First-principles data

- SnGe (P3m1), -1.2% uniaxial strain along [0001]: PBEsol DOS within ~0.2 eV of EF 0.111 states/eV per atom, tension-positive uniaxial stress -1.111 GPa
- hexagonal AgAl (No. 187), [0001] axis strained uniaxially by +0.8%: PBE DOS within ~0.2 eV of EF 0.261 states/eV per atom, average vF 9.936 10⁵ m/s, tension-positive uniaxial stress 1.033 GPa
- BaYAs (I4/mmm), +2% biaxial strain in the (110) plane, other dimensions held: PBEsol DOS within ~0.2 eV of EF 1.073 states/eV per atom
- tetragonal BaPd2As2 (No. 123): PBE DOS within ~0.2 eV of EF 0.414 states/eV per atom
- hexagonal YAgGe (No. 189), [11-20] axis strained uniaxially by -3%: PBEsol (remark: doubtful: the k-mesh, or the interpolation on it, may be too coarse) DOS within ~0.2 eV of EF 0.140 states/eV per atom
- tetragonal Fe3Co3Ni4 (No. 99), [001] axis strained uniaxially by -2%: PBE DOS within ~0.2 eV of EF 0.832 states/eV per atom, spin polarisation of the electronic states near the Fermi level -60.26 %, maximum local spin moment 2.644 Bohr magnetons, energy relative to the unstrained structure 2.866 meV per atom, tension-positive uniaxial stress -3.825 GPa
- hexagonal BiTaS4 (No. 187): PBEsol DOS within ~0.2 eV of EF 0.735 states/eV per atom
- CoCu (P-3m1): LDA DOS within ~0.2 eV of EF 0.636 states/eV per atom, average vF 4.183 10⁵ m/s, spin polarisation of the electronic states near the Fermi level -45.55 %, maximum local spin moment 1.548 Bohr magnetons